Calculated properties

At the HSE06+D3(BJ) level, TiF in R-3m (at 6 GPa) shows a density of states within about 0.2 eV of the Fermi level of 0.212 states/eV per atom and a mean Fermi velocity of 1.453 10⁵ m/s.
At the SCAN level, CuTiZr2 in P4/mmm (under biaxial strain of +2% in the (100) plane) shows a density of states within about 0.2 eV of the Fermi level of 0.772 states/eV per atom and a mean Fermi velocity of 2.848 10⁵ m/s.
According to r²SCAN, Sc2AsSe in P4/mmm has a density of states within about 0.2 eV of the Fermi level of 0.396 states/eV per atom, a mean Fermi velocity of 6.258 10⁵ m/s, a shear modulus (Hill average) of 60.39 GPa, a Young's modulus (Hill average) of 148.4 GPa, an elastic constant C11 of 165.8 GPa and an elastic constant C12 of 77.00 GPa.
At the HSEsol+SOC level, YZrIr2Al in I-4m2 (-2.4% uniaxial strain along [001]) shows a density of states within about 0.2 eV of the Fermi level of 0.527 states/eV per atom and a uniaxial stress, positive in tension of -3.319 GPa.